Calculated properties

We ran HSE06 on Ba2MgSeO6 in Fm-3m, No. 225 and found that its E_form is -2.06 eV atom⁻¹.